First-principles data

1. ZnSnSeO6 [P312]: PBEsol+D3 calculated minimum direct band gap 0.227 eV
2. Br6Ga2Ra [R3, rhombohedral]: rVV10 C13 7.06 GPa, C33 20.89 GPa, C44 5.17 GPa, νH 0.368
3. LaRu2B2 [I4/mmm]: LDA+SOC near-Fermi-level density of states (DOS, window half-width ≈ 0.2 eV) 0.523 states/eV per atom
4. ReV [Pm-3m, cubic]: r2SCAN meta-GGA near-Fermi-level density of states (DOS, window half-width ≈ 0.2 eV) 0.428 states/eV per atom, average band velocity magnitude at EF 5.268 10⁵ m/s, intraband plasma frequency ωp (isotropic average) 5.436 eV, orientationally averaged ρλ figure of merit 10.40 10⁻¹⁶ Ω m²